First-principles data

- dehydrated surface of amorphous SiO2 with strained, exposed silicon sites and free OH groups at 1.4 nm⁻², band of the antisymmetric Hf-Cl stretch of Cl bonded to Hf (2 modes per cell) at the reacting site after the step O-H* + HfCl4 → O-HfCl3* + HCl, simulation cell of 1.5 nm²: DFT-PBEsol (remark: one small patch, and a learned potential made the glass; the product may have lower forms) average interatomic distance in the bonds that stretch 2.307 Å